Y6Ir2AuTe3 in C2/m by r²SCAN+rVV10 -> wavelength of the reflectance dip 610 nm, dip reflectance 26 %
YRhAgIn in F-43m by r2SCAN -> wavelength of the reflectance dip 400 nm, dip reflectance 32 %